Computed values

Q: What does PET-OMat-S (machine-learned potential) give for Pd$_3$NiCu$_2$ [P4/mmm] (remark: without LO-TO splitting)?
A: The top zone-centre optical mode is 213 1/cm.

Q: What does r²SCAN give for Y$_3$RhAgPdGa$_3$ [P$\bar{6}$]?
A: The V/N is 19.8 A^3/atom.

Task: estimate the PET-MAD-S 1.6 (machine-learned potential) result for Si3C2Ge [Pmn21].
Answer: V/N 13.0 A^3/atom

Q: What does LDA give for YFeF$_6$ [C2/m]?
A: The computed bandgap is 1.56 eV.